Calculated properties

Task: estimate the r2SCAN+rVV10 with HSE06 band edges result for Mo on Ge's site in cristobalite-like GeSe2 (I-42d) (remark: less sure for a partly filled d or f shell).
Answer: (+/0) thermodynamic transition level above the valence band edge 0.91 eV and (+/0) thermodynamic transition level below the conduction band edge 1.47 eV